First-principles data

- PdPtSbPb (space group P3m1): PET-OMAD-S (machine-learned potential) formation energy per atom -0.34 eV/atom